DFT results

r²SCAN with HSE06 band edges run on Ga7AlAs8 (space group F-43m), Re on Ga's site, an ordered alloy, on the 4a site with 4 As neighbours at a mean 2.46 Å (remark: spin-orbit coupling matters here, and is left out; less sure for a partly filled d or f shell) finished: (1+/0) donor level above the valence band = 0.33 eV, (1+/0) donor level below the conduction band = 1.16 eV
rev-vdW-DF2 run on reaction Ru(dmbd)(CO)3* + O* → Ru(CO)3* + CH3C(CH2)C(CH3)CH2O* on Ru(10-15) precovered with 5.9 O per nm², 1.69 nm² cell, dmbd: 2,3-dimethylbutadiene (remark: this method missed its lab check on clean surfaces' barriers; the layer rearranges into a higher form than its reference, and a lower one may exist; the search may have missed a lower arrangement of the layer; the clean surface was searched harder than the layer; only an estimate, as no saddle converged; it binds differently on the clean surface; the clean surface's cell may differ in width) finished: transition-state energy relative to that on the clean surface, both referenced to the gas phase = 2.62 eV
r²SCAN ΔSCF on r²SCAN+rVV10 geometries run on bare β-Ga2O3(010), surface Ga atom (bonded to H and 3 O; 0.1 Å above the adsorbate-free surface's top heavy atom) beside reacted SiH4 (split into SiH3 (on O) and H (on Ga)), coverage 0.73 per nm² (remark: its lab check passed, but had no case like this; the surface is metastable, as it has a lower form; its calibration, in a metal, may not carry over; other products may be lower) finished: Ga 2p3/2 core ionization energy (relative to the vacuum level of the surface with no adsorbate, calibrated using one experimental peak) = 1123.17 eV
r²SCAN molecular dynamics run on (2×1)-reconstructed Si0.5Ge0.5(100) surface with every dimer atom capped by a single H, one impact of a neutral 25 eV Ar atom, perpendicular incidence, target point 0.1 Å from the highest Si, line 0.50 Å from H lying 1.4 Å above the top and 0.10 Å from Si lying at the top, substrate at 0 K, depth zero at the host's highest atom and negative above it (remark: one trajectory, not a mean) finished: lattice kinetic energy of the slab at time 1.2 fs = 0.00 eV, lattice kinetic energy of the slab at time 7.1 fs = 0.00 eV, lattice kinetic energy of the slab at time 13.1 fs = 0.09 eV, lattice kinetic energy of the slab at time 18.9 fs = 1.37 eV, lattice kinetic energy of the slab at time 25.5 fs = 2.41 eV, lattice kinetic energy of the slab at time 32.5 fs = 5.85 eV
HSE06 on r²SCAN geometries run on amorphous In-Zn oxide (In:Zn = 2:1), O atom (bonded to 4 In and 1 Zn; 2.26 Å from the defect) at an O vacancy (charge +2; the missing O was bonded to 3 In; nearest metals In at 1.9 Å, In at 2.2 Å, In at 2.5 Å, In at 3.0 Å and In at 3.2 Å) (remark: such values missed their lab check; a learned potential made the glass) finished: ¹⁷O quadrupolar coupling constant C_Q = 1.84 MHz
rev-vdW-DF2 run on Ti(C6H6)2 adsorbed on Si-terminated C54-TiSi2(111) precovered with 5.5 I per nm², 1.82 nm² cell finished: q_Bader(ads) = 0.91 e, adsorption-induced work function change = -1.53 eV, wavenumber of the stiffest harmonic adsorbate mode = 3128 cm^-1
HSE06 on r²SCAN geometries run on BAs (space group F-43m), interstitial Be at the As core of the 90° Shockley partial, Burgers vector 1/6⟨112⟩, line along ⟨110⟩, glide plane (111), core structure: glide set, with the double-period reconstruction, one defect per 13.5 Å of line (remark: the same calculation in r2SCAN missed its lab check in Si; the core shifts or is rebuilt, so it depends on the defects' spacing; includes the potential of a charged line, which depends on the cell) finished: dislocation binding energy for a Fermi level 0.13 eV above the valence band maximum, positive if attractive = 0.89 eV, dislocation binding energy for a Fermi level 0.89 eV above the valence band maximum, positive if attractive = 3.93 eV
r2SCAN meta-GGA run on a-Ga-Zn-O (cation ratio Ga:Zn = 1:5), O atom (bonded to 4 Zn; 2.96 Å from the defect) at interstitial H (charge -1; as H on metal; nearest metals Zn at 1.5 Å, Zn at 2.0 Å, Zn at 2.7 Å, Zn at 2.8 Å and Zn at 3.0 Å) (remark: such values missed their lab check; a learned potential made the glass; usually not the lowest form at this charge; the sign means little, as η is near 1) finished: ¹⁷O quadrupolar coupling constant C_Q = -1.33 MHz, quadrupolar asymmetry = 0.97
rev-vdW-DF2 on r²SCAN+rVV10 geometries run on amorphous TiO2, reaction Ti-O + H2S → Ti-SH + H-O of one molecule with one Ti-O bond, mean over 3 typical bonds (remark: the same calculation in r2SCAN+rVV10 missed its lab check on reaction energies; a learned potential made the glass; the search is unsure in glasses with a metal; many such bonds gave no path; at some sites the attacked bond doesn't fully break; at some sites it includes a lasting rearrangement of the glass) finished: net reaction energy E_rxn (reference: molecule in vacuum and empty glass matrix, negative values favorable) = 2.14 eV
r²SCAN+rVV10 run on hydroxylated α-Al2O3(0001) surface with 15.3 bridging OH groups per nm², band of the Mo-Cl stretch of Cl bonded to Mo (3 modes per cell) at the reacting site after the step O-H* + MoCl5 → O-MoCl4* + HCl, supercell cross-section 1.4 nm² (remark: the product may have lower forms) finished: average interatomic distance in the bonds that stretch = 2.336 Å, bond-projected interatomic force constant in Cartesian coordinates = 9.6 eV/Å²
HSE06 ΔSCF on r²SCAN+rVV10 geometries run on pristine (001) facet of m-HfO2, Si atom (in F3Si; bonded to 3 F, and to O of the surface) of reacted SiF4 (split into F3Si (on Hf and O) and F (on Hf)), at a coverage of 0.95/nm² (remark: its lab check passed, but had no case like this; the surface is metastable, as it has a lower form; other products may be lower) finished: Si 2p3/2 core ionization energy (relative to the vacuum level of the surface with no adsorbate, calibrated using one experimental peak) = 110.45 eV
r²SCAN+rVV10 run on amorphous-phase AlF3, top Al atom (originally bonded to 5 F) carrying 1 py (py = pyridine), 1.39 nm^2 surface supercell (remark: one site of one small amorphous model) finished: Al Bader charge = 2.63 e, total Bader charge of the ligands = 0.08 e, distance the Al atom is displaced outwards = 0.25 Å, shortest Al-surface bond distance, d_min = 1.82 Å, no. of Al-surface bonds left = 4
r²SCAN+rVV10 run on WF6 at the β-Si3N4(0001) surface, 6.0 Si–H bonds and 6.0 NH per nm², adsorbed as the whole molecule, 0.67 per square nanometre (remark: not checked against measurements; the gap nearly closes, so it's sensitive to the cell and method) finished: Ead (negative values indicate attraction to the surface) = -0.35 eV
rev-vdW-DF2 run on otherwise bare Si(001)-2×1, band of the Si-Br stretch of Br bonded to Si (mixed with the motion of the slab's own bonds; one mode per cell) at the reacting site before the step Br* + H* → HBr(g) (at the two atoms of one dimer (Si-Br and Si-H)), supercell cross-section 2.4 nm² finished: harmonic frequency = 415 cm^-1
PBEsol on r²SCAN+rVV10 geometries run on short-circuited Mo(110)/wurtzite Al0.67Sc0.33N(0001)/Mo(110) capacitor, 8 cation planes thick, ordered alloy with zigzag chains of the rarer cation, bcc Mo strained to fit the film, single domain, with In in place of all the outermost cations at its top interface, at the top electrode (remark: the same calculation in r2SCAN+rVV10 missed its lab check; an interface reacted; includes any change in the interface's bonding) finished: electron barrier change ΔΦn upon polarization switching (away from the electrode minus toward it) = 0.32 eV
r2SCAN meta-GGA run on interstitial oxygen close to the interface between Al2O3 and GaN(0001), d = 3.8 Å into a-Al2O3 from interface 1 (GaN Ga face (0001) / Al2O3), 2×Al + 1×O in the 0 state, 3×Al in the -2 state (remark: one site in one model; the same calculation in HSE06 missed its lab check) finished: ε(0/-2) − E_VBM, GaN = 0.44 eV